| formula | symmetry | theory | atomic volume [Å³/atom] |
|---|---|---|---|
| Al2 Ga3 N5 | I-4m2 | PET-OMat-S (machine-learned potential) | 11.3 |